Q: What does r²SCAN+rVV10 with HSE06 band edges give for antimony on the indium site (Sb_In) in InSb2S4Cl (C2/m) (at the chemical potential limit most favorable to the defect) (remark: further charges may be stable)?
A: The defect formation energy with EF halfway between the VBM and CBM is 0.03 eV.

Task: estimate the r²SCAN with HSE06 band edges result for a strontium self-interstitial (Sr_i) in SrB2S4 (P21/c) (at the chemical potential limit most favorable to the defect) (remark: further charges may be stable).
Answer: defect formation energy with EF halfway between the VBM and CBM 5.34 eV

Q: What does r²SCAN+rVV10 with HSE06 band edges give for sulfur on the selenium site (S_Se) in 1T-SnSeS (at the chemical potential limit most favorable to the defect) (remark: further charges may be stable)?
A: The defect formation energy with EF halfway between the VBM and CBM is -0.10 eV.

Task: estimate the r²SCAN+rVV10 with HSE06 band edges result for F on O's site in o'-P2O5 (Pnma) (site 4c at 0.14 0.25 0.66, in the growth that favours it most).
Answer: defect formation energy with EF halfway between the VBM and CBM 0.83 eV